Formula, Symmetry, Case, Theory, Average volume per atom [Å3/atom]
ZrWO5, Pmm2, at 20 GPa, PBE, 11.9
BaCaTi2O6, Pm, -, PBEsol, 12.1